Calculated properties

Crystal  Case  Method  Remark  Result
a free-standing (110) film of 6 cation layers cut from tetragonal (P42/nmc) ZrO2  indexed on a 3.6 × 3.6 × 5.2 Å cell, with 1 NH3 taken up on each face per 26 Å² cell  r2SCAN+rVV10  not checked against measurements; it may have no barrier to the lower form; sensitive to the arrangement of H; only metastable  magnitude of the vacuum-level step across the film 0.05 eV; ionisation energy change ΔIE from the bare film (bulk band-edge reference, two-face average) -1.39 eV
a free-standing (001) film of 6 cation layers cut from tetragonal (P42/nmc) Hf0.5Zr0.5O2  indexed on a 3.6 × 3.6 × 5.2 Å cell, Hf and Zr in alternate planes, with 2 × (O replaced by NH) on each face per 26 Å² cell  LDA on r2SCAN+rVV10 geometries  not checked against measurements; it may have no barrier to the lower form; sensitive to the arrangement of H; only metastable  magnitude of the vacuum-level step across the film 0.00 eV
slab model of the monoclinic HfO2 (-111) surface (P21/c, free-standing, 5 cation layers)  after replacement of 4 O with 4 NH per 44 Å² on each of the two surfaces  r2SCAN+rVV10  not checked against measurements; sensitive to the arrangement of H  magnitude of the vacuum-level step across the film 0.00 eV; ionisation energy change ΔIE from the bare film (bulk band-edge reference, two-face average) -1.91 eV
free-standing TiO2(001) thin film (rutile, P42/mnm, 10 cation layers)  double-sided adsorption, 4 HCl per side per (2×2) cell of 84 Å²  PBEsol on r2SCAN+rVV10 geometries  not checked against measurements; sensitive to the arrangement of H  magnitude of the vacuum-level step across the film 0.02 eV
isolated GaN(10-10) slab of 6 cation planes built from the P6_3mc wurtzite phase  double-sided adsorption, 2 H2O per side per (2×1) cell of 33 Å²  LDA on r2SCAN+rVV10 geometries  not checked against measurements; sensitive to the arrangement of H  magnitude of the vacuum-level step across the film 0.00 eV